At the HISS+SOC level, tetragonal Ba3Lu2O6(101) surface [I4/mmm] (12.6 Å thick film) shows a calculated band gap of 4.44 eV.
According to hybrid DFT (HSE06), a neutral P-site vacancy (V_P) (site 5 of 5) in monoclinic Ba2P7Br [P21/m] (supercell of 40 atoms) (remark: doubtful) has a calculated largest spacing between adjacent energy levels near the Fermi level of 0.812 eV.
At the DFT (r2SCAN) level, monoclinic Ag3AuSn4Sb4 [Pc] (remark: doubtful) shows a DOS within ~0.4 eV of EF of 0.364 states/eV per atom.
At the r²SCAN+SOC level, a neutral Sn vacancy (next to 12 Cu and 4 Sn) in ScCu8Sn3 [P3m1] (36-atom cell) shows a DOS within ~0.4 eV of EF of 0.338 states/eV per atom.
According to PET-MAD-S 1.6 (machine-learned potential), orthorhombic CaMg2Rh(010) surface [Pnma] (11.7 Å thick film) has a γ_surf of 0.87 J/m².
According to DFT (r2SCAN), cubic Cs2PoI6(111) surface [Fm-3m] (20.3 Å thick film) has an ionization potential (IP) of 6.04 eV.
At the DFT (r2SCAN) level, tetragonal SrAu4ZnIn [I-4m2] shows a lattice parameter a of 7.160 Å, a lattice constant c of 5.523 Å, a density ρ of 12.38 g/cm^3, an average distance from each atom to its closest neighbor of 2.831 Å and a minimum interatomic distance of 2.761 Å.
At the r²SCAN+D3(BJ) level, orthorhombic CsRbPdSe2 [Imm2] shows a calculated largest spacing between adjacent energy levels near the Fermi level of 1.091 eV and a calculated electronic gap between occupied and empty levels of 1.091 eV.
According to rVV10, Cl substituting for Se (site 6 of 6) in Ga3AlSe3S [P3m1] (1 in 18) (remark: doubtful) has a M_tot per cell of 0.245 Bohr magnetons and a maximum atom-resolved spin moment of 0.023 Bohr magnetons.
According to SevenNet-0 (machine-learned potential), tetragonal Pb4GeSe5 [I4] has a wavenumber of the lowest-lying optical phonon at the Brillouin zone centre (negative if imaginary) of -34.62 cm-1.
At the DFT (r2SCAN) level, hexagonal FrLuO2 [P63/mmc] shows a calculated largest spacing between adjacent energy levels near the Fermi level of 2.952 eV and a calculated electronic gap between occupied and empty levels of 2.952 eV.
At the SG4 level, rhombohedral KAcSeTe(11-20) surface [R3m] (9.3 Å thick film) shows a CBM depth below vacuum of 2.19 eV.
At the DFT (r2SCAN) level, tetragonal Sc5Ag4Al [P4/mmm] shows an E_form of -0.33 eV atom⁻¹.
According to DFT (r2SCAN), orthorhombic In2BiSe2S2 [Imma] (remark: doubtful: the cell and its end members may not have kept one structure) has an energy relative to the composition-weighted average of In2BiS4 and In2BiSe4 in their Imma forms of 8.196 meV per atom.
According to DFT (r2SCAN), B1 ThC(001) surface (7.9 Å thick film) has an average distance from each atom to its closest neighbor of 2.544 Å, a distance between the top and bottom atomic planes of the slab of 5.208 Å and a minimum interatomic distance of 2.485 Å.
According to DFT (r2SCAN), Fe substituting for Rh in Rh6B2Sn3Bi2 [P-62m] (1 in 12) has a lattice parameter a of 6.665 Å, a lattice constant c of 5.621 Å, an average distance from the dopant site to its 2 nearest neighbors of 2.066 Å and a volumetric strain based on volume per atom of -1.165 %.
At the DFT (LDA) level, P replacing N (P_N) in hexagonal Ni3N [P6322] (1 out of 6) shows a DOS within ~0.4 eV of EF of 0.686 states/eV per atom.
According to mBEEF, the (100) surface of AcZnPO [P4/nmm] (10.2 Å film) has a CBM depth below vacuum of 2.65 eV.
According to r²SCAN+D3(BJ)-ATM, monoclinic Bi2Si2O7(110) surface [C2/m] (5.6 Å thick film) has a CBM depth below vacuum of 3.40 eV.
According to r²SCAN+SOC, monoclinic La5YSb6(010) surface [C2/m] (13.6 Å thick film) has a DOS within ~0.2 eV of EF of 0.151 states/eV per atom.
At the hybrid DFT (HSE06) level, rhombohedral La2BiS(11-20) surface [R-3m] (10.9 Å thick film) shows a workfunction of 2.95 eV.
According to DFT (LDA), orthorhombic Cu3GeO4(110) surface [Pmn21] (8.3 Å thick film) has a DOS within ~0.2 eV of EF of 0.548 states/eV per atom and a maximum atom-resolved spin moment of 0.000 Bohr magnetons.
At the BLYP level, Mo replacing W (Mo_W) in orthorhombic Bi2WO6 [Aea2] (1 out of 4) (remark: doubtful: it includes the strain energy of another functional's geometry) shows a ΔE_sub of 0.57 eV.
At the DD-RSH-CAM level, Mg3Cd3S2Se4 [Cm] shows a calculated largest spacing between adjacent energy levels near the Fermi level of 3.360 eV and a calculated electronic gap between occupied and empty levels of 3.360 eV.